First-principles data

Crystal & Space group & Case & Functional & Remark & Result \\
\hline
gas-phase dissociative ionization e⁻ + IrCp(NH3) → Ir(NH3) + Cp⁺ + 2 e⁻ & - & - & ωB97M-V//ωB97X-D3(BJ) & not checked against measurements & thermodynamic threshold (T = 0 K) 11.81 eV \\
transition-state structure for the Si(CH$_{3}$)$_{3}$(NHSi(NH$_{2}$)$_{3}$) + HCl channel of the gas-phase SiCl(CH$_{3}$)$_{3}$ + Si(NH$_{2}$)$_{4}$ reaction & - & singlet path, step 2 of 2; second reactant: a molecular model of an amino group; surface modeled: silicon nitride & ωB97X-D3(BJ) & - & Si-Cl internuclear distance for the bond broken in going from reactants to products 3.86 Å; Si-Cl MBO (bond broken on reaction) 0.03; H-N internuclear distance for the bond broken in going from reactants to products 1.43 Å; H-N MBO (bond broken on reaction) 0.27; r_Si–N (bond formed during the reaction) 1.78 Å; bond order (Mayer) of the Si–N bond formed on going from reactants to products 0.93 \\
wurtzite ZnO & P63mc & Nb on Zn's site, charge +3, no free-carrier scattering, 1e20 defects/cm³, averaged over directions & PBEsol (partly with r2SCAN force constants) + T-matrix and Boltzmann transport & the same calculation in r2SCAN missed its lab check on dopants that give free carriers; the defect's scattering is probably a little low; the change in the bonds probably reaches beyond the atoms calculated & relative reduction in κ$_{ph}$ (300 K) 49 %; thermal resistivity increment ΔW (300 K) 21 m K/kW \\
amorphous SiO2 with 4.1 OH per nm² & - & Al atom (in CH3Al; bonded to C, and to 2 O of the surface) of the adsorbed product of the step O-H* + O-AlMe2* → (O)2AlMe* + CH4 (earlier: AlMe3 monomer binds at O-H and loses Me as CH4), coverage 0.69 per nm² & PBEsol ΔSCF on r2SCAN+rVV10 geometries & not checked against measurements; one small patch, and a learned potential made the glass; the surface is metastable, as it has a lower form; the product may have lower forms & Al 2p3/2 binding energy shift relative to Al bonded to 3 C in gas-phase trimethylaluminum 1.32 eV \\